the study of adsorption in BEEF-vdW (on RPBE's structures) run on Ni3Sb [Pmmn], (001) surface finished: standard deviation of the hydrogen adsorption energy over the BEEF-vdW ensemble = 0.09 eV, standard deviation σ_BEEF of the binding energy of adsorbed OOH = 0.33 eV, standard deviation of E_ads(H) − E_ads(OOH) over the BEEF-vdW ensemble = 0.33 eV
DFT (r2SCAN) run on MnPt4 [I4/m, #87] finished: net magnetization = 0.00 μ_B/atom
DFT (r2SCAN) run on In3AlN4 [Cm, #8], (10-1) facet finished: E_surf = 1.55 J/m²
RPBE run on CuHgSe2 [I-42d, #122], (102) facet (remark: on (102), C next to Se, O to Hg and Se) finished: RPBE energy barrier for dissociative chemisorption of CO2(g) = 2.661 eV, CO2 dissociation TS energy (RPBE) = 2.66 eV, dissociative chemisorption energy of CO2 with fragments on neighbouring sites at the RPBE level = 2.23 eV